Calculated properties

PET-OMat-S (machine-learned potential) predicts that CoNi3Si8 (cobalt nickel silicide) in Pm-3m, No. 221 (ε_biax = -1% in the (111) plane) has an average volume per atom of 13.0 Å³/atom.
In the lab, ZrSe2 (P-3m1) shows a band gap of 1.2 eV. LDA predicts that zirconium diselenide in P42/nmc, No. 137 has a theoretical electronic band gap of 0.36 eV.